{"formula": "Sn2TaSe4Te2", "sg": "C2/m", "xc": "rev-vdW-DF2", "electronic DOS in a window of about ±0.2 eV centered on the Fermi energy [states/eV per atom]": 0.501}